Within r2SCAN+rVV10, Br2 Cd1 F1 Tl1 [P2_1/m, No. 11] (+1% biaxial strain in the (001) plane) is found to have a strain normal to the (001) plane of -1.004 %. Ga5 Pd1 [P-62m, No. 189] was studied in PBEsol, where its Drude plasma energy (mean over directions) equals 7.345 eV, its Drude plasma energy (in the basal plane) equals 7.779 eV, its Drude plasma energy (along c) equals 6.388 eV, its resistivity times mean free path, ρλ (mean over directions) equals 9.698 10⁻¹⁶ Ω m², its resistivity times mean free path, ρλ (in the basal plane) equals 8.981 10⁻¹⁶ Ω m² and its resistivity times mean free path, ρλ (along c) equals 11.54 10⁻¹⁶ Ω m².